Simulation summary

## the aqueous equilibrium [MnCl(H2O)5]⁺ ⇌ [MnCl(OH)(H2O)4] + H⁺
PBE0-D3(BJ)/SMD//B3LYP-D4 with 12 explicit outer waters results
remark: the same calculation in ωB97M-V/SMD missed its lab check; the method's mean absolute error on like measurements is 2.2 log units
pKa (25 °C): 7.9

## reaction [Al(C6H5O2)(H2O)4]²⁺ ⇌ [Al(C6H4O2)(H2O)4]⁺ + H⁺ in aqueous solution, ligand, in any protonation state: catecholate
r²SCAN-D4/SMD//B3LYP-D4 with 12 explicit outer waters results
remark: the same calculation in ωB97M-V/SMD missed its lab check; the method's mean absolute error on like measurements is 2.6 log units
pKa (25 °C): -1.3

## reaction [Zn(H2O)6]²⁺ ⇌ [Zn(OH)(H2O)5]⁺ + H⁺ in aqueous solution
ωB97M-V/SMD//B3LYP-D4 with 12 explicit outer waters results
remark: this method missed its lab check; the method's mean absolute error on like measurements is 1.6 log units
pKa (25 °C): 7.4
standard Gibbs free energy of reaction at 25 °C: 42.0 kJ/mol

## reaction [Co(OH)(H2O)5]²⁺ ⇌ [Co(OH)2(H2O)4]⁺ + H⁺ in aqueous solution
PBE0-D3(BJ)/SMD//B3LYP-D4 with no outer waters and a literature proton hydration energy results
remark: the same calculation in ωB97M-V/SMD missed its lab check; the method's mean absolute error on like measurements is 4.1 log units
pKa (25 °C): 1.3

## aqueous equilibrium [Zn(C6H5O7)(H2O)3]⁻ ⇌ [Zn(C6H5O7)(OH)(H2O)]²⁻ + H2O + H⁺, ligand, in any protonation state: citrate
ωB97M-V/SMD//B3LYP-D4 with 12 explicit outer waters results
remark: this method missed its lab check; the method's mean absolute error on like measurements is 1.6 log units
pKa (25 °C): 13.5
standard Gibbs free energy of reaction at 25 °C: 77.0 kJ/mol

## loss of H⁺ from [CrO3(OH)]⁻ to give [CrO4]²⁻ in aqueous solution
DLPNO-CCSD(T)/CBS//B3LYP-D4 plus ωB97M-V/SMD solvation with no outer waters and a literature proton hydration energy results
remark: the same calculation in ωB97M-V/SMD missed its lab check; the method's mean absolute error on like measurements is 4.4 log units; a large T1 diagnostic
pKa (25 °C): 14.2

## reaction [Ru(C6H5N3)(H2O)5]²⁺ ⇌ [Ru(C6H4N3)(H2O)5]⁺ + H⁺ in aqueous solution, ligand, in any protonation state: benzotriazole
r²SCAN-D4/SMD//B3LYP-D4 with no outer waters and a literature proton hydration energy results
remark: the same calculation in ωB97M-V/SMD missed its lab check; the method's mean absolute error on like measurements is 4.0 log units
pKa (25 °C): 3.1

## acid dissociation [Ga(C3H3O4)(H2O)5]²⁺ ⇌ [Ga(C3H2O4)(H2O)4]⁺ + H2O + H⁺ in water, ligand, in any protonation state: malonate
r²SCAN-D4/SMD//B3LYP-D4 with 12 explicit outer waters results
remark: the same calculation in ωB97M-V/SMD missed its lab check; the method's mean absolute error on like measurements is 2.6 log units
pKa (25 °C): -4.9

## aqueous H⁺ dissociation ([VO2Cl(H2O)3] = [VO2Cl(OH)]⁻ + 2 H2O + H⁺)
ωB97M-V/SMD//B3LYP-D4 with no outer waters and a literature proton hydration energy results
remark: this method missed its lab check; the method's mean absolute error on like measurements is 4.1 log units
pKa (25 °C): -7.3
standard Gibbs free energy of reaction at 25 °C: -41.6 kJ/mol

## aqueous-phase deprotonation step [Pb(OH)2(H2O)2] → [Pb(OH)3]⁻ + H2O + H⁺
ωB97M-V/SMD//B3LYP-D4 with no outer waters and a literature proton hydration energy results
remark: this method missed its lab check; the method's mean absolute error on like measurements is 4.1 log units
pKa (25 °C): 11.2
standard Gibbs free energy of reaction at 25 °C: 64.0 kJ/mol

## the aqueous equilibrium [Cu(C2H7O7P2)(H2O)4]⁺ ⇌ [Cu(C2H6O7P2)(H2O)3] + H2O + H⁺, ligand, in any protonation state: 1-hydroxyethane-1,1-diphosphonate
ωB97M-V/SMD//B3LYP-D4 with no outer waters and a literature proton hydration energy results
remark: this method missed its lab check; the method's mean absolute error on like measurements is 4.1 log units
pKa (25 °C): -5.9
standard Gibbs free energy of reaction at 25 °C: -33.6 kJ/mol

## loss of H⁺ from [MnO3(OH)]⁻ to give [MnO4]²⁻ in aqueous solution
r²SCAN-D4/SMD//B3LYP-D4 with no outer waters and a literature proton hydration energy results
remark: the same calculation in ωB97M-V/SMD missed its lab check; the method's mean absolute error on like measurements is 4.0 log units
pKa (25 °C): 11.5

## loss of H⁺ from [Zr(OH)5(H2O)]⁻ to give [Zr(OH)6]²⁻ in aqueous solution
LC-ωPBE-D3(BJ)/SMD//B3LYP-D4 with no outer waters and a literature proton hydration energy results
remark: the same calculation in ωB97M-V/SMD missed its lab check; the method's mean absolute error on like measurements is 4.1 log units
pKa (25 °C): 15.8

## the aqueous equilibrium [Zn(C4H5O6)(H2O)4]⁺ + H2O ⇌ [Zn(C4H4O6)(H2O)5] + H⁺, ligand, in any protonation state: L-tartrate
ωB97M-V/SMD//B3LYP-D4 with 12 explicit outer waters results
remark: this method missed its lab check; the method's mean absolute error on like measurements is 1.6 log units
pKa (25 °C): 2.0
standard Gibbs free energy of reaction at 25 °C: 11.2 kJ/mol

## the aqueous equilibrium [NbO(C2H3O2)(OH)2(H2O)] + H2O ⇌ [NbO(C2H3O2)(OH)3(H2O)]⁻ + H⁺, ligand, in any protonation state: acetate
PBE0-D3(BJ)/SMD//B3LYP-D4 with no outer waters and a literature proton hydration energy results
remark: the same calculation in ωB97M-V/SMD missed its lab check; the method's mean absolute error on like measurements is 4.1 log units
pKa (25 °C): 6.2

## the aqueous equilibrium [Zn(C2H8N2)(H2O)4]²⁺ ⇌ [Zn(C2H8N2)(OH)(H2O)2]⁺ + H2O + H⁺, ligand, in any protonation state: ethylenediamine
r²SCAN-D4/SMD//B3LYP-D4 with no outer waters and a literature proton hydration energy results
remark: the same calculation in ωB97M-V/SMD missed its lab check; the method's mean absolute error on like measurements is 4.0 log units
pKa (25 °C): 8.5